Calculated properties

crystal  symmetry  system  functional  result
Cs2PoAt6  Fm-3m  -  r2SCAN+D3(BJ)  electron effective mass 0.23 electron masses
VAlF<sub>5</sub> (001)  Immm  11.3 Å thick layer  HSEsol  electron affinity 3.9 eV